Computed values

- orthorhombic Ni3Fe2Mn (No. 47): PBEsol atomic volume 11 Å^3/atom